Simulation summary

crystal & space group & system & theory & result \\
\hline
ZrSSe & C2/m & on the lattice of SnSSe & PBE+D3(BJ) & lowest optical phonon at the zone centre (negative if imaginary) 61.49 cm⁻¹ \\
NaCu3HfSe4 (sodium copper hafnium selenide) & P-43m, no. 215 & - & MACE-MPA-0 (machine-learned potential) & lowest optical phonon at the zone centre (negative if imaginary) 58.65 cm⁻¹ \\
ordered Sn0.5Ge0.25Si0.25 & P-4m2, no. 115 & biaxially strained by -0.5% in the (001) plane & PBE+D3 & lowest optical phonon at the zone centre (negative if imaginary) 55.69 cm⁻¹ \\
Mn2AlSb (manganese aluminum antimonide) & P2_1, no. 4 & - & MACE-MPA-0 (machine-learned potential) & lowest optical phonon at the zone centre (negative if imaginary) 92.40 cm⁻¹ \\
wurtzite ZnO & P63mc & - & MACE-MPA-0 (machine-learned potential) & lowest optical phonon at the zone centre (negative if imaginary) 92.89 cm⁻¹ \\
ordered In0.5Sc0.5N & P-4m2, no. 115 & - & PBE & lowest optical phonon at the zone centre (negative if imaginary) 160.8 cm⁻¹ \\
ordered BaSe0.5S0.5 & P4/mmm, no. 123 & - & rev-vdW-DF2 & lowest optical phonon at the zone centre (negative if imaginary) 56.47 cm⁻¹ \\
In2O3 (indium oxide) & R3m, no. 160 & - & PBEsol & lowest optical phonon at the zone centre (negative if imaginary) 90.83 cm⁻¹ \\
KBiHf2O6 & C2/m & - & MACE-MPA-0 (machine-learned potential) & lowest optical phonon at the zone centre (negative if imaginary) -42.57 cm⁻¹ \\
Ag2CdGeSe4 & I-42m, no. 121 & - & SevenNet-l3i5+D3(BJ) (machine-learned potential) & lowest optical phonon at the zone centre (negative if imaginary) 18.04 cm⁻¹ \\
ordered Ge0.5Si0.5C & P-6m2, no. 187 & biaxially strained by +0.75% in the (0001) plane & PBE+D3(BJ) & lowest optical phonon at the zone centre (negative if imaginary) 44.69 cm⁻¹; mean electronic relative permittivity 9.387 \\
intermetallic YPdIn & F-43m, no. 216 & - & PET-MAD-S 1.6 (machine-learned potential) & lowest optical phonon at the zone centre (negative if imaginary) 117.4 cm⁻¹ \\
Ga4As3Sb & Amm2 & - & GFN1-xTB (tight binding) & lowest optical phonon at the zone centre (negative if imaginary) 27.93 cm⁻¹ \\
β-As2Mg3 & P-3m1, no. 164 & - & PW91 & lowest optical phonon at the zone centre (negative if imaginary) 99.84 cm⁻¹ \\
SnSiGe & Cm & +0.8% biaxial strain in the (100) plane & GFN1-xTB (tight binding) & lowest optical phonon at the zone centre (negative if imaginary) 45.96 cm⁻¹ \\
orthorhombic NiGe & Pnma & - & PBE & lowest optical phonon at the zone centre (negative if imaginary) 98.74 cm⁻¹ \\